{"compound": "FeO4Sb", "space_group": "No. 30", "system": "transition: Néel", "method": "r²SCAN+U fit to orders, Monte Carlo", "antiferromagnetic ordering temperature T_N by total-energy mapping [K]": 174}
{"compound": "MgNi2Co2O5", "space_group": "R-3m", "method": "r²SCAN+U fit to orders, Monte Carlo", "antiferromagnetic ordering temperature T_N by total-energy mapping [K]": 258}
{"compound": "F7Fe2K", "space_group": "No. 139", "method": "r²SCAN+U fit to orders, Monte Carlo", "antiferromagnetic ordering temperature T_N by total-energy mapping [K]": 176}
{"compound": "ClF3Tc", "space_group": "No. 118", "system": "transition: Néel", "method": "r²SCAN fit to orders, Monte Carlo", "antiferromagnetic ordering temperature T_N by total-energy mapping [K]": 103}
{"compound": "rhombohedral LaFeO3", "space_group": "R-3c", "system": "transition: Néel", "method": "r²SCAN+U fit to orders, Monte Carlo", "antiferromagnetic ordering temperature T_N by total-energy mapping [K]": 647, "experiment": "LaFeO3 (Pnma): Néel temperature = 738 K"}
{"compound": "O5OsTl3", "space_group": "No. 51", "system": "transition: Néel", "method": "r²SCAN fit to orders, Monte Carlo", "antiferromagnetic ordering temperature T_N by total-energy mapping [K]": 47}
{"compound": "Cl2Mn", "space_group": "No. 136", "system": "transition: Néel", "method": "r²SCAN+U fit to orders, Monte Carlo", "antiferromagnetic ordering temperature T_N by total-energy mapping [K]": 93, "experiment": "Cl2Mn (phase not stated): Néel temperature = 1.96 K (upper of two transitions, AFMI to paramagnetic, heat capacity)"}
{"compound": "CsFeS4Sn", "space_group": "No. 8", "system": "transition: Néel", "method": "r²SCAN+rVV10 fit to orders, Monte Carlo", "antiferromagnetic ordering temperature T_N by total-energy mapping [K]": 244}
{"compound": "Cl4CrLi2", "space_group": "No. 15", "method": "r²SCAN+U fit to orders, Monte Carlo", "antiferromagnetic ordering temperature T_N by total-energy mapping [K]": 6}
{"compound": "CoF3", "space_group": "No. 14", "system": "transition: Néel", "method": "r²SCAN+U fit to orders, Monte Carlo", "antiferromagnetic ordering temperature T_N by total-energy mapping [K]": 400, "experiment": "CoF3 (perovskite): Néel temperature = 460 K"}
{"compound": "CoFeF6", "space_group": "P2/m", "system": "transition: Néel", "method": "r²SCAN+U fit to orders, Monte Carlo", "antiferromagnetic ordering temperature T_N by total-energy mapping [K]": 559}
{"compound": "AsFeNiO5", "space_group": "No. 15", "system": "transition: Néel", "method": "r²SCAN+U fit to orders, Monte Carlo", "antiferromagnetic ordering temperature T_N by total-energy mapping [K]": 175}
{"compound": "Cl2Mn2O", "space_group": "No. 43", "system": "transition: Néel", "method": "r²SCAN fit to orders, Monte Carlo", "antiferromagnetic ordering temperature T_N by total-energy mapping [K]": 161}
{"compound": "MnTiO3", "space_group": "R3c", "method": "r²SCAN+U fit to orders, Monte Carlo", "antiferromagnetic ordering temperature T_N by total-energy mapping [K]": 19, "experiment": "Néel temperature = 24 K (II)"}
{"compound": "HLaNiO3", "space_group": "No. 26", "system": "transition: Néel", "method": "r²SCAN+U fit to orders, Monte Carlo", "antiferromagnetic ordering temperature T_N by total-energy mapping [K]": 173}
{"compound": "K3Mn2F7", "space_group": "I4/mmm", "method": "r²SCAN+U fit to orders, Monte Carlo", "antiferromagnetic ordering temperature T_N by total-energy mapping [K]": 56, "experiment": "Néel temperature = 58 K"}
{"compound": "F9Fe2Sc", "space_group": "No. 164", "method": "r²SCAN+U fit to orders, Monte Carlo", "antiferromagnetic ordering temperature T_N by total-energy mapping [K]": 160}
{"compound": "RbMnCrS2", "space_group": "Cmme", "system": "transition: Néel", "method": "r²SCAN fit to orders, Monte Carlo", "antiferromagnetic ordering temperature T_N by total-energy mapping [K]": 647}
{"compound": "F6MnPd", "space_group": "No. 148", "method": "r²SCAN+U fit to orders, Monte Carlo", "antiferromagnetic ordering temperature T_N by total-energy mapping [K]": 62}
{"compound": "MnNaSb", "space_group": "No. 129", "system": "transition: Néel", "method": "r²SCAN+rVV10 fit to orders, Monte Carlo", "antiferromagnetic ordering temperature T_N by total-energy mapping [K]": 396, "experiment": "Néel temperature = 380 K (PbFCl type)"}
{"compound": "Co(OH)2", "space_group": "C2/m", "method": "r²SCAN+U+rVV10 fit to orders, Monte Carlo", "antiferromagnetic ordering temperature T_N by total-energy mapping [K]": 15, "experiment": "Co(OH)2 (brucite type, P-3m1): Néel temperature = 10 K (metamagnetic)"}